Calculated properties

## Ag1 Cl5 Hg1 Tl1 [C2/c]
r2SCAN+rVV10 results
DOS at EF: 0.11 per eV per atom

## Co2 Ni3 Pt2 [C2/m]
r2SCAN results
DOS at EF: 0.73 per eV per atom

## La1 Sn1 Ti1 [P4/nmm]
r2SCAN results
DOS at EF: 0.61 per eV per atom

## Sc1 Se2 Y1 [R-3m]
r2SCAN results
DOS at EF: 0.55 per eV per atom